Task: estimate the r²SCAN result for Ga2Al4AsSb5 [P3m1].
Answer: elastic constant C13 28.93 GPa, elastic constant C33 116.8 GPa, elastic constant C44 30.84 GPa, Voigt-Reuss-Hill Poisson ratio ν_VRH 0.250, empirically estimated Vickers hardness 5.237 GPa and polycrystalline longitudinal sound velocity 4.771 km s⁻¹